First-principles data

Formula; Space group; Functional; G-modulus [GPa]; Modulus of elasticity [GPa]; Lateral contraction ratio ν; Density [g/cc]; Bulk modulus B [GPa]; Universal anisotropic index
PtAgRbF6; #149; r2SCAN meta-GGA; 6.7; 18.4; 0.37; 4.80; 19.0; 3.1